Computed values

r2SCAN meta-GGA gives RbKFe$_{2}$O$_{4}$ (F$\bar{4}$3m) a magnetic moment of 0.00 μB per atom.
r2SCAN+U+rVV10 predicts that Cs$_{2}$AgFeCl$_{6}$ (Cm) has a magnetic moment of 0.00 μB per atom.
HSE06 hybrid DFT gives Lu$_{2}$MgZrO$_{6}$ (P2$_{1}$/c) a magnetic moment of 0.00 μB per atom.
GGA-PBE predicts that Be$_{5}$Ge$_{3}$Si$_{2}$N$_{10}$ (Pm) has a magnetic moment of 0.00 μB per atom.
r2SCAN+rVV10 predicts that half-Heusler LuPdSb (F$\bar{4}$3m) has a magnetic moment of 0.00 μB per atom.
r2SCAN+rVV10 gives ordered Cs$_{0.5}$Na$_{0.5}$H (P4/nmm) a magnetic moment of 0.00 μB per atom.
r2SCAN meta-GGA predicts that Rb$_{3}$Ag$_{3}$F$_{13}$ (C2/m) has a magnetic moment of 0.00 μB per atom.
GGA-PBE predicts that AlSi2N3H2 (Cmc21) has a magnetic moment of 0.00 μB per atom.
r2SCAN meta-GGA gives alpha-MnS (Fm$\bar{3}$m) a magnetic moment of 0.00 μB per atom.
r2SCAN+U gives CoFe$_{5}$O$_{8}$ (P2/c) a magnetic moment of 0.50 μB per atom.
HSE06 hybrid DFT predicts that Ca4P2Te (R-3m) has a magnetic moment of 0.00 μB per atom.
r2SCAN+U predicts that BaCrF4 (Cmc21) has a magnetic moment of 0.00 μB per atom.
GGA-PBE gives EuCl$_{2}$ (Pnma) a magnetic moment of 2.33 μB per atom.
r2SCAN meta-GGA predicts that Cu$_{2}$Co$_{9}$O$_{11}$ (P$\bar{1}$) has a magnetic moment of 0.00 μB per atom.
r2SCAN meta-GGA predicts that RbBiIn2O6 (P63/m) has a magnetic moment of 0.00 μB per atom.
r2SCAN+U predicts that Cs$_{3}$MnF$_{5}$ (P4/mmm) has a magnetic moment of 0.00 μB per atom.